Gd$_{2}$H$_{2}$BrCl$_{3}$ (P3m1) | r²SCAN+rVV10 | atomic volume 20.6 Å^3/atom